Formula	Symmetry	Case	Method	Work function Φ [eV]
La3Ni3Sn4	I-43d	(110) surface, no spin	r2SCAN meta-GGA	3.49
(001) BaCo2P2 surface	I4/mmm	-	r2SCAN meta-GGA	1.94
(041) Sr3Pd2P3 surface	Cmcm	-	r2SCAN meta-GGA	3.04
MgPdAl	Imma	(110) surface	r2SCAN meta-GGA	4.17
(31-1) Rh2Pt5 surface	C2/m	-	r2SCAN meta-GGA	5.50
ScC (scandium monocarbide)	Pnma	(112) slab	DFT (PBEsol)	3.54
HfTi4N4	C2/m	(101) surface	r2SCAN+rVV10	3.11
ScTi4N6	C2/m	(131) surface	r2SCAN meta-GGA	3.50